First-principles data

amorphous In-Ga-Zn oxide (In:Ga:Zn = 4:2:3), In atom (neighbours O at 2.12, 2.12, 2.15, 2.17 and 2.24 Å; nearest metal In at 2.98 Å; 2.57 Å from the defect) at an O vacancy (charge +1; the missing O was bonded to 3 In and 1 Zn; nearest metals Zn at 2.0 Å, In at 2.1 Å, In at 2.6 Å, In at 3.1 Å and Zn at 3.6 Å) by HSE06 on r²SCAN geometries (remark: a learned potential made the glass; it may ionize in a larger cell; this form is never the stable one in HSE06) -> s-channel spin population in the atom's projector augmented-wave sphere 0.011 electrons, p spin population ρp inside the atom's PAW sphere 0.004 electrons, local d spin magnetization in the PAW sphere 0.001 electrons